Calculated properties

Compound	Space group	Case	Method	Result
AlGa6Mg	P4/mmm, No. 123	at p = 7.5 GPa	LDA	density of electronic states g(E) within roughly 0.2 eV on either side of the Fermi level 0.348 states/eV per atom
NbZn4	R-3m, No. 166	-	r2SCAN	ρ 7.762 g/cm³; mean nearest-neighbor separation 2.716 Å; cell length a 2.788 Å; lattice constant c 33.80 Å; ⟨d_NN⟩ (Zn site, 12-fold coordination) 2.765 Å
Al5Co4Ta	P4/mmm, No. 123	-	HISS	density of electronic states g(E) within roughly 0.2 eV on either side of the Fermi level 0.224 states/eV per atom
CaHfN2	Imma, No. 74	P-1 ordered phase	PET-OMat-S (machine-learned potential)	Voigt–Reuss–Hill shear modulus 131.9 GPa; Hill-averaged Young's modulus 315.7 GPa; highest zone-center phonon frequency of the computed cell 623.1 cm-1; relative energy vs. R-3m ordering 155.7 meV per atom; VRH Poisson's ratio 0.197; polycrystalline longitudinal sound velocity 6.648 km s⁻¹
ordered Mg0.25Cd0.75Po	P-43m, No. 215	-	PET-MAD-S 1.6+D3(BJ) (machine-learned potential)	polycrystalline longitudinal sound velocity 2.738 km s⁻¹; transverse elastic wave velocity in the polycrystal 1.236 km s⁻¹; θ_D from elastic constants 124.5 K
AlK2O6Ta	P4/mmm, No. 123	P4/mmm ordered phase, 33% dissimilar pairs	r2SCAN+D3(BJ)-ATM+SOC	atomic volume 11.9 Å³/atom
Be4CdSTe6Zn2	Cm, No. 8	-	HSE06	calculated minimum direct energy gap 2.530 eV
BiLa2Te	Cmme, No. 67	-	vdW-DF3-opt2	density of electronic states g(E) within roughly 0.4 eV on either side of the Fermi level 0.495 states/eV per atom